dicalcium silicate [#11]
functional: r2SCAN meta-GGA
smallest separation between any calcium atom and another atom: 2.285 Å